First-principles data

| formula | space group | theory | result | expt. |
|---|---|---|---|---|
| CaKBr3 | Cmcm | r2SCAN+rVV10 | density 3.37 g/cc; formation energy ΔEcp relative to the most competing phases -20 meV/atom; cohesive energy (E_coh) 3.72 eV atom⁻¹ | - |
| Nb3ZnLiO9 | Cc | r2SCAN | density 5.06 g/cc; cohesive energy (E_coh) 6.09 eV atom⁻¹ | - |
| thenardite (Na2SO4) | Fddd | r2SCAN+rVV10 | density 2.75 g/cc; formation energy ΔEcp relative to the most competing phases -146 meV/atom; cohesive energy (E_coh) 4.40 eV atom⁻¹ | density 2.68 g/cm³ (thenardite), cohesive energy 4.26 eV per atom (enthalpy of atomisation at 298.15 K) |
| LaGeSi | P-6m2 | r2SCAN | density 5.76 g/cc; electronic DOS g(EF) 0.74 per eV per atom | - |
| PdGe | P2_13 | r2SCAN | density 9.46 g/cc; formation energy ΔEcp relative to the most competing phases 153 meV/atom; cohesive energy (E_coh) 4.25 eV atom⁻¹; electronic DOS g(EF) 0.25 per eV per atom | - |
| Nb3TeI7 | P3m1 | r2SCAN+rVV10 | density 6.07 g/cc; formation energy ΔEcp relative to the most competing phases -40 meV/atom; cohesive energy (E_coh) 3.67 eV atom⁻¹ | - |
| ThNa2F6 | P321 | r2SCAN | density 5.54 g/cc; formation energy ΔEcp relative to the most competing phases -34 meV/atom; cohesive energy (E_coh) 5.32 eV atom⁻¹ | - |
| ZnPt2Ge3 | Pn-3m | PBEsol | density 10.67 g/cc; electronic DOS g(EF) 0.29 per eV per atom | - |
| TaO4Cl | P2 | r2SCAN+rVV10 | density 5.20 g/cc; formation energy ΔEcp relative to the most competing phases 247 meV/atom; cohesive energy (E_coh) 5.14 eV atom⁻¹ | - |
| BaNb2O3N2 | C2/m | r2SCAN+rVV10 | density 6.03 g/cc; formation energy ΔEcp relative to the most competing phases 56 meV/atom; cohesive energy (E_coh) 6.61 eV atom⁻¹ | - |
| PtMgLi | F-43m | r2SCAN | density 6.71 g/cc; cohesive energy (E_coh) 3.42 eV atom⁻¹; electronic DOS g(EF) 0.485 per eV per atom | - |
| Ga3AsP2 | Imm2 | r2SCAN | density 4.55 g/cc; formation energy ΔEcp relative to the most competing phases 4 meV/atom; cohesive energy (E_coh) 3.52 eV atom⁻¹ | - |
| AlPdMg | P4/nmm | r2SCAN | density 5.01 g/cc; formation energy ΔEcp relative to the most competing phases 89 meV/atom; cohesive energy (E_coh) 3.71 eV atom⁻¹; electronic DOS g(EF) 0.35 per eV per atom | - |
| Pd2CsSi2 | I4/mmm | r2SCAN | density 5.27 g/cc; formation energy ΔEcp relative to the most competing phases 131 meV/atom; cohesive energy (E_coh) 3.99 eV atom⁻¹; electronic DOS g(EF) 0.42 per eV per atom | - |
| YB3O6 | P-6m2 | r2SCAN | density 2.28 g/cc; formation energy ΔEcp relative to the most competing phases 97 meV/atom; cohesive energy (E_coh) 6.84 eV atom⁻¹ | - |
| NiK2Se2 | Immm | r2SCAN+rVV10 | density 3.91 g/cc; cohesive energy (E_coh) 3.40 eV atom⁻¹ | - |